[r2SCAN] amorphous In2O3 (a-In2O3), In atom (bonded to 6 O; 3.67 Å from the defect) at interstitial H (charge -1; as a hydroxyl; nearest metals In at 2.6 Å, In at 2.7 Å, In at 2.8 Å, In at 2.9 Å and In at 3.0 Å) (remark: such values missed their lab check, which had only other elements; a learned potential made the glass; metals trap two of the electrons, and in HSE06 such forms are almost never as stable as charge +1; includes a lasting rearrangement of the glass; the sign means little, as η is near 1): quadrupole coupling constant C_Q of ¹¹⁵In = -97 MHz, asymmetry parameter of the nuclear quadrupole interaction = 0.97
[r2SCAN] amorphous In-Ga-Zn oxide (In:Ga:Zn = 10:1:1), In atom (bonded to 5 O at 2.07 to 2.24 Å), defect-free, quenched sample 1 (remark: such values missed their lab check, which had only other elements; a learned potential made the glass): quadrupole coupling constant C_Q of ¹¹⁵In = 115 MHz, asymmetry parameter of the nuclear quadrupole interaction = 0.66
[HSE06 on r2SCAN geometries] InGaZnO4 in a low-density amorphous state at 5.24 g/cm³, In atom (bonded to 5 O; 3.89 Å from the defect) at interstitial H (charge -1; as H on metal; nearest metals Ga at 1.6 Å, Ga at 2.5 Å, In at 2.7 Å, Ga at 3.2 Å and Ga at 3.8 Å) (remark: such values missed their lab check, which had only other elements; a learned potential made the glass; usually not the lowest form at this charge): quadrupole coupling constant C_Q of ¹¹⁵In = -147 MHz
[r2SCAN] amorphous oxide with a metal composition of In:Ga:Zn = 2:2:1, In atom (bonded to 5 O; 2.42 Å from the defect) at interstitial H (charge +1; as a hydroxyl; nearest metals Zn at 2.4 Å, In at 2.4 Å, Zn at 2.6 Å, Ga at 2.7 Å and Zn at 2.9 Å) (remark: such values missed their lab check, which had only other elements; a learned potential made the glass): quadrupole coupling constant C_Q of ¹¹⁵In = -297 MHz, asymmetry parameter of the nuclear quadrupole interaction = 0.21
[r2SCAN] amorphous In-Ga-Zn oxide (In:Ga:Zn = 3:1:1), In atom (bonded to 5 O; 3.13 Å from the defect) at interstitial H (charge +1; as a hydroxyl; nearest metals Zn at 2.4 Å, In at 2.6 Å, Ga at 2.7 Å, In at 3.1 Å and In at 3.1 Å) (remark: such values missed their lab check, which had only other elements; a learned potential made the glass; the sign means little, as η is near 1): quadrupole coupling constant C_Q of ¹¹⁵In = -238 MHz, asymmetry parameter of the nuclear quadrupole interaction = 0.92
[LAK on r2SCAN geometries] amorphous oxide with a metal composition of In:Ga:Zn = 3:1:2, In atom (bonded to 5 O and 1 H; to 6 O without the defect; 2.00 Å from the defect) at an O vacancy holding one H (charge -1; as H on metal; the missing O was bonded to 3 In; nearest metals In at 1.5 Å, In at 2.2 Å, Ga at 2.5 Å, In at 2.7 Å and In at 3.5 Å) (remark: such values missed their lab check, which had only other elements; a learned potential made the glass; it may ionize in a larger cell; metals trap two of the electrons, and in HSE06 such forms are almost never as stable as charge +1; includes a lasting rearrangement of the glass): quadrupole coupling constant C_Q of ¹¹⁵In = 144 MHz
[r2SCAN] amorphous oxide with a metal composition of In:Ga:Zn = 2:1:3, In atom (bonded to 6 O; to 5 O without the defect; 3.23 Å from the defect) at interstitial H (charge +1; as a hydroxyl; nearest metals Zn at 2.4 Å, Zn at 2.4 Å, In at 2.7 Å, In at 2.8 Å and In at 2.8 Å) (remark: such values missed their lab check, which had only other elements; a learned potential made the glass): quadrupole coupling constant C_Q of ¹¹⁵In = 252 MHz, asymmetry parameter of the nuclear quadrupole interaction = 0.42
[LAK on r2SCAN geometries] amorphous In-Ga-Zn oxide (In:Ga:Zn = 2:1:1), In atom (bonded to 4 O at 2.04 to 2.11 Å), defect-free, quenched sample 7 (remark: such values missed their lab check, which had only other elements; a learned potential made the glass; the sign means little, as η is near 1): quadrupole coupling constant C_Q of ¹¹⁵In = 199 MHz
[LAK on r2SCAN geometries] amorphous In-Ga-Zn oxide (In:Ga:Zn = 4:1:1), In atom (bonded to 6 O at 2.09 to 2.34 Å), defect-free, quenched sample 3 (remark: such values missed their lab check, which had only other elements; a learned potential made the glass): quadrupole coupling constant C_Q of ¹¹⁵In = -207 MHz
[LAK on r2SCAN geometries] amorphous indium-gallium oxide (2:1 In:Ga), In atom (bonded to 5 O; to 6 O without the defect; 2.71 Å from the defect) at an O vacancy (charge +2; the missing O was bonded to 3 In and 1 Ga; nearest metals In at 2.1 Å, Ga at 2.1 Å, In at 2.4 Å, In at 2.7 Å and Ga at 3.1 Å) (remark: such values missed their lab check, which had only other elements; a learned potential made the glass): quadrupole coupling constant C_Q of ¹¹⁵In = 245 MHz
[r2SCAN] amorphous oxide with a metal composition of In:Ga:Zn = 5:1:3, In atom (bonded to 6 O at 2.04 to 2.41 Å) (the lower in coupling of 2 such), quenched structure 4, no defects (remark: such values missed their lab check, which had only other elements; a learned potential made the glass): quadrupole coupling constant C_Q of ¹¹⁵In = -351 MHz, asymmetry parameter of the nuclear quadrupole interaction = 0.14
[r2SCAN with semicore states] amorphous indium-zinc oxide (1:1 In:Zn), In atom (bonded to 5 O at 2.13 to 2.31 Å), quenched structure 3, no defects (remark: such values missed their lab check, which had only other elements; a learned potential made the glass): quadrupole coupling constant C_Q of ¹¹⁵In = 159 MHz